Calculated properties

Task: estimate the SevenNet-l3i5 (machine-learned potential) result for Sr4TeSe3 (space group P4/mmm).
Answer: heat of formation -1.96 eV per atom